Simulation summary

CdI2-type HfS2 by PBE+D3(BJ) => atomic volume 21.6 Å³ per atom
Hf2SnSiO8 (I-4m2), -3% biaxial strain in the (001) plane by PBE => lowest zone-centre optic mode frequency (negative when imaginary) -61.74 1/cm, average high-frequency dielectric constant 4.316, n∞ (orientational average) 2.078, Δn (ne − no) 0.111